Calculated properties

| Formula | Symmetry | Method | Remark | Hole mass (harmonic mean over directions) [m_e] |
|---|---|---|---|---|
| rhombohedral SrCO3 | R3m | mBJ | doubtful | 2.574 |